When outdiffusion of hydrogen at the ScSi(010) surface with Sc termination (axes c < a < b, the most weakly bound atom of an adsorbed layer of 10.3 H atoms/nm² (6 per cell), with the others left on the surface, from its most stable site up to 2.15 Å deep to that on the surface, no tunneling) is calculated with RPBE + harmonic transition-state theory on rescaled rev-vdW-DF2 geometries and vibrations (remark: not checked against measurements), the lg(k/s⁻¹) at 200 °C is 8.8, the lg(k/s⁻¹) at 300 °C is 9.6 and the lg(k/s⁻¹) at 400 °C is 10.1.
We ran rev-vdW-DF2 on H2 adsorbed on Al-terminated Al3Ti(110) with 17.1 × 10¹⁴ atoms/cm² of predeposited Al (1.4 nm² cell) (remark: this method missed its lab check on clean surfaces) and found that its binding energy to the surface (negative if bound) is -0.04 eV and its change in E_ads with respect to the pristine surface (positive = less strongly bound) is 0.01 eV.
When the reaction ScCp2Cl* → Sc(cyclo[CCHCHCHCH])CpCl* + H* on Al/Sc-terminated Al3Sc(111) precovered with 6.9 Cl per nm² (2.03 nm² cell) is calculated with harmonic transition-state theory on rev-vdW-DF2 (remark: this method missed its lab check on clean surfaces' barriers; any barrier to entering the layer is left out; may be too fast, as any rise to the separated fragments isn't counted), the log10 of the reactive sticking probability at 300 °C, assuming no blocking by the layer is -5.1.
When a Si dangling bond (backed by one Ge, one O and one Si) with added O near the interface of HfO2/SiO2 on Si0.5Ge0.5(001) strained to Si (0.6 Å into the Si0.5Ge0.5 from interface 1, the upper (001) face of Si0.5Ge0.5 against SiO2) is calculated with r²SCAN (remark: one site in one model; shallow levels aren't counted; a lower structure may be missing; the passivant also bonds to other atoms), the lowest-energy charge state over the entire Si0.5Ge0.5 bandgap is -1 e.
We ran RPA+rSE@PBEsol//r2SCAN+rVV10 on Mo(CO)6 on the α-cristobalite SiO2(101) facet with 4.9 F atoms per nm² (coverage 0.61 per nm², intact) (remark: not checked against measurements) and found that its ΔE_ads (negative means binding) is -0.47 eV.
When H3O⁺-assisted hydrolysis of SiF3–OSi(OH)3 (a cluster mimicking SiO2) at the Si–O bond in water (2 further explicit waters, etchant at 1 mol/L, associative path) is calculated with PBE0-D3(BJ)/SMD//B3LYP-D4 (remark: this method missed its lab check; probably too high, as the hydronium must stay beside the bond), the ΔG of the reactant complex vs. separated reactants (25 °C) is 20.9 kJ mol⁻¹, the G(TS1) − G(separated reactants) for Si–O formation at 25 °C is 48.0 kJ mol⁻¹, the G_rel of the 1st intermediate (adduct, T = 25 °C, referenced to separated reactants) is 40.9 kJ mol⁻¹, the ΔG(separated reactants → transition state 2) for forming the Si–O bond at 25 °C is 74.7 kJ mol⁻¹, the Gibbs free energy of the second intermediate (adduct) relative to the separated reactants at 25 °C is 67.9 kJ mol⁻¹ and the relative Gibbs energy of intermediate 3 (adduct, 25 °C, separated reactants = 0) is 64.6 kJ mol⁻¹.
We ran harmonic transition-state theory on optB88-vdW//rev-vdW-DF2 on the bond scission of adsorbed CHCHCHCHCH that gives CHCHCHCH* and CH* on the Al-terminated (10-11) surface of Ni2Al3 (remark: the same calculation in rev-vdW-DF2 missed its lab check on barriers) and found that its base-10 logarithm of the forward reaction rate constant in s⁻¹ at 200 °C is 4.6, its base-10 logarithm of the forward reaction rate constant in s⁻¹ at 300 °C is 6.1, its base-10 logarithm of the forward reaction rate constant in s⁻¹ at 400 °C is 7.3 and its log10(k_rev/s⁻¹) at 300 °C, per site at unit coverages is -0.4.
We ran optB88-vdW//rev-vdW-DF2 on Zr(C2H4)I3 adsorbed on Al-terminated D023-ZrAl3(110) (remark: the same calculation in rev-vdW-DF2 missed its lab check) and found that its formation energy referenced to solid Zr and gas-phase CH4, HI and H2 is -5.04 eV.
When the gas-phase abstraction Rh(EtCp)(cod) + H → Rh(cyclo[C(CHCH3)CHCHCHCH])(cod) + H2 (cod: 1,5-cyclooctadiene) is calculated with PW6B95-D3(BJ)//ωB97X-D3(BJ) (remark: the same calculation in ωB97M-V missed its lab check on transition metals' reaction enthalpies), the enthalpy of reaction at 298 K is -70.2 kJ mol⁻¹.
When wurtzite ZnO with 16.7% Li and 16.7% Ga on the cation sublattice (stress-free, one quasi-random Zn32Li8Ga8O48 cell) is calculated with GGA-PBEsol (remark: not checked against measurements), the k_t² is 8.4 %.
We ran r2SCAN-D4//ωB97X-D3(BJ) on the gas-phase ligand exchange Mo((CH3)3CN)2(N(CH3)2)2 + SiH2Cl2 → MoH((CH3)3CN)2(N(CH3)2) + SiHCl2N(CH3)2 (remark: not checked against measurements) and found that its enthalpy of reaction at 298 K is -14.0 kJ mol⁻¹.
When the band of the scissor of NH2 bonded to Hf and Si (3 modes per cell) at the reacting site before the step N-H* + N-HfCl3* → (N)2HfCl2* + HCl (earlier: HfCl4 binds at N-H and loses Cl as HCl) on (0001)-oriented β-Si3N4 with 6.0 NH2 and 6.0 NH surface species per nm² (1.5 nm² cell) is calculated with rev-vdW-DF2 (remark: not checked against measurements), the I_IR per cell (E ⊥ surface) is 29 km/mol.
We ran r2SCAN molecular dynamics on a lattice W atom given an initial recoil energy in tungsten(IV) selenide (2H polytype, bonded to 6 Se, 150-atom cell at 0 K, at r2SCAN+rVV10's lattice, kicked along [1 -0.71 -0.29 -0.73], 24° from pointing at a bonded neighbour, on a line that passes 1.0 Å from the Se atom 2.3 Å ahead, one trajectory after a recoil of 27.1 eV) and found that its distance between the recoiling atom and its original site 1062.2 fs into the recoil is 3.12 Å.
When the reaction ZrCp2Cl2* + SiH3* → ZrCp2Cl* + SiH3Cl* on Si-terminated ZrSi2(021) (axes c < a < b) is calculated with RPBE//rev-vdW-DF2 (remark: this method puts whole depositions too far uphill), the reaction energy for separately adsorbed reactants and products is 0.75 eV.
We ran r²SCAN on Pt_i diffusion in niobium nitride (Nb4N3) (space group I4/mmm) and found that its Bader charge of Pt in the lowest-energy configuration is -1.32 e, its Pt magnetic moment in the lowest-energy configuration is 0 Bohr magnetons, its relaxation volume in the lowest-energy state is 17.5 Å³, its closest Pt-Nb contact in the lowest-energy structure is 2.40 Å and its closest Pt-N contact in the lowest-energy structure is 3.09 Å.
We ran LC-ωPBE-D3(BJ)/SMD//B3LYP-D4 on the aqueous cleavage of the Si-Ge bond of Si(OH)-Ge at a corner of a ten-atom cage cut from silicon and capped with H, as on a (111) face, with Si elsewhere (a cluster model of SiGe) by water (3 further explicit waters, in pure water, direct path with no adduct) (remark: this method missed its lab check; ωB97M-V's barriers for Ge and SiGe are far above those from measured etch rates) and found that its activation free energy at 25 °C (largest rise from the reactants or any earlier minimum) is 90.3 kJ mol⁻¹ and its lg(k/s⁻¹) per bond from Eyring theory in pure H2O at 25 °C is -3.0.
We ran transition-state theory on r2SCAN+rVV10 on one H2O molecule in amorphous hydrogenated silicon carbonitride (a-SiCN:H) containing 21 at.% hydrogen (Si46N32C26H28 model) (at one cell's bottleneck, in a ring of 10 Si, 6 C and 4 N atoms, centred 1.71 Å from the nearest atom of the undisturbed glass, closest contact H to H 1.60 Å) (remark: not checked against measurements; the glass is a bond-switching model; may hold only below about 10^1 Pa; for the intact gas, which may also react with the glass; uncertain by an order of magnitude or more; a real film may be far more permeable) and found that its log10 of that cell's dilute-gas permeability in mol/(m s Pa) at 25 °C is -16.0.
When AlSb (F-43m) with Ge replacing 1.56% of the Sb atoms (2.7×10²⁰ cm⁻³) (periodic array of neutral dopants, at the undoped r2SCAN+rVV10 lattice, no spin-orbit coupling) is calculated with r²SCAN (remark: not checked against measurements), the relative band velocity at E_F (doped/undoped, with the dopant-array band-folding correction) is 0.98, the Fermi-surface spectral weight of the unfolded band is 97 %, the Ge-derived fraction of the band at the Fermi level E_F is 2.5 % and the contribution of the replaced host atom to the band at the Fermi surface before doping is 1.4 %.
We ran r2SCAN+rVV10 on the ligand transfer F* + Al(CH3)3 → CH3* + AlF(CH3)2, which hands CH3 to a top La atom (originally bonded to 9 F; already with 2 CH3 in place of as many F) on LaF3(0001) facet (1.33 nm² cell) (remark: this method missed its lab check on barriers; a higher saddle may lie on the way; the barrier may be largely the molecule's release from another site; the ligand ends on another atom) and found that its largest cumulative energy rise from any state to a later one on the reaction and desorption pathway is 2.45 eV.
When the etch step (*Ge)(*Si)(*SiF)GeF + HF(g) → (*Si)(*SiF)GeF2 + *GeH (HF breaking the Ge-Ge back bond) on Si0.5Ge0.5(100)-(2×1), with one F on each dimer atom (at the Ge that starts bonded to F at 1.75, Si at 2.40, Si at 2.47 and Ge at 2.43 Å, whose 2.43 Å bond breaks, 1.22 nm² cell) is calculated with r2SCAN+rVV10 (remark: not checked against measurements; one random arrangement of the alloy), the E_ads of the reactant (negative if bound) is -0.56 eV and the energy change on forming the product from the separated reactants is 0.19 eV.
We ran HSE06-D3(BJ)//r2SCAN+rVV10 on the etch step *AsH2 + *AsH → *As + AsH3(g) (AsH3 forming from AsH2 and a neighbouring AsH; once the site has reacted with 3 HBr) on clean (110) facet of GaAs (1.35 nm² cell) (remark: not checked against measurements; the initial surface may have a lower form; the product's form varies between like surfaces) and found that its reverse activation energy relative to the adsorbed products is 0.20 eV.
We ran HISS + one-dimensional multiphonon theory with HSE06 coupling on Mg on In's site next to a vacancy of In in bixbyite In2O3 (space group Ia-3) (on the In site with 6 O neighbours at a mean 2.18 Å and the In site with 6 O neighbours at a mean 2.19 Å, net spin 3 μB at charge +1 and 2 μB at charge 0) (remark: the same atoms are lower as another defect; the host also self-traps holes; from an extrapolated curve; such values missed their lab check badly, and real capture can be far faster) and found that its direct multiphonon hole capture cross-section at room temperature, charge state 0 is 4.9e-15 cm².
When the reaction W-O + NH3 → W-NH2 + H-O of one molecule with one W-O bond in WO3 in non-crystalline form (at one 1.93 Å bond picked as typical, with the attacked W bonded to 6 O, and the leaving O to 2 W at an angle of 109° to the bond) is calculated with r2SCAN on r2SCAN+rVV10 geometries (remark: not checked against measurements; a learned potential made the glass; its cells are open ones, with large voids; the search is unsure in glasses with a metal), the pre-reactive complex energy relative to the separated reactants (free molecule and empty glass) is -0.59 eV.
We ran r²SCAN on P_N in anosovite-type tritantalum pentanitride (on the 8f site with 4 Ta neighbours at a mean 2.12 Å) and found that its Bader charge on P for defect charge state q = +2 is 0.98 e.
We ran CCSD(T)//ωB97X-D3(BJ) on the O-transfer channel of the gas-phase CuI + N2O reaction leading to CuOI + N2 (remark: the same calculation in ωB97M-V missed its lab check on activation energies; a large T1 diagnostic; a far lower saddle may exist; its basis overbinds saddles with such heavy atoms, so the barrier is probably too low) and found that its H(TS) − H(separated reactants) at 298 K for triplet step 1 of 2 is 200.5 kJ mol⁻¹.
We ran HSE on the Ge_Zr–Hf_Zr pair in monoclinic zirconium(IV) oxide (charge +1, spin 1/2, about C1 symmetry, nucleus: Hf with 7 O at 2.02 to 2.26 Å, part of the defect, 2.13 Å from the atom with the most spin) (remark: the isotropic part lacks core polarization) and found that its isotropic hyperfine coupling constant of ¹⁷⁷Hf is -21.0 MHz and its ¹⁷⁷Hf anisotropic hyperfine parameter b (A∥ = a + 2b) is -0.70 MHz.
We ran ωB97X-D3(BJ) on the product complex of the gas-phase protolysis TaCp(CO)4 + HCl → TaCl(CO)4 + CpH (singlet) and found that its relative entropy at 298 K and 1 bar (vs. separated reactants) is -145.8 J/(mol K) and its overall charge on the first reactant's atoms by Hirshfeld (stockholder) partitioning is 0.26 e.
We ran GGA-PBEsol on the band of the torsion of CH3 bonded to N (4 modes per cell) at the reacting site after the step Ti(NMe2)4 → Ti(NMe2)3* + NMe2* on Ru(0001) + 1/4 ML O (hcp hollows, 2×2) (1.0 nm² cell) (remark: such values missed their lab check in r2SCAN+rVV10; the product may have lower forms) and found that its intensity-weighted average harmonic wavenumber is 342 cm-1.
We ran rev-vdW-DF2 on Cl loss from SiHCl3* to give SiHCl2* and Cl* on the Si-terminated (111) facet of CoSi2 already carrying 5.4 Co adatoms per nm² (1.12 nm² cell) (remark: this method missed its lab check on clean surfaces' barriers; it may split as it lands; the program warned about an electronic state; DFT didn't follow the whole path) and found that its activation barrier relative to the adsorbed reactant is 0.25 eV.
We ran PBEsol on r2SCAN geometries on vacancy-mediated Ru diffusion in Sc-Al compound ScAl (space group Pm-3m) (starting from Ru on Sc's site and a vacancy of Sc, whose lowest pair has Ru moved to Al's site) (remark: the same calculation in r2SCAN missed its lab check; the whole cell distorts, so it may depend on the cell's size; may not be converged with the cell's size; an upper bound) and found that its Q at fixed vacancy concentration is 1.34 eV.
We ran optB88-vdW on rev-vdW-DF2 geometries on an ordered monolayer of the carboxylic acid C12H24O3 (R-COOH → RCOO* + ½ H2, R = 11-hydroxyundecyl) on adsorbate-free RuAl(110) (3.99 molecules per nm², 1 per cell) (remark: not checked against measurements; r2SCAN+rVV10's magnetism here may be an artefact) and found that its reaction energy per molecule relative to the uncoated surface and gas-phase molecules (negative = favorable) is -2.68 eV.
We ran r2SCAN with HSE06 band edges on Pt_i in zinc-blende boron monophosphide (in the growth that favours it most, with chemical potentials relative to the elements of -0.97 eV for Pt) (remark: a lower state may be missing; an unsure finite-size correction; not checked against measurements) and found that its defect formation energy ΔH_D,q (q = +2, E_F = E_V) is 6.92 eV.